Calculated properties

| Crystal | Symmetry | Theory | Density [g/cm³] | Mean distance to the nearest neighbour [Å] | Lattice constant a [Å] | Lattice constant b [Å] | Lattice constant c [Å] | Mean distance from the Mg site to its 15 nearest neighbours [Å] |
|---|---|---|---|---|---|---|---|---|
| AlNi$_2$Mg$_2$ | Immm | r2SCAN | 4.253 | 2.486 | 3.826 | 5.109 | 7.709 | 2.965 |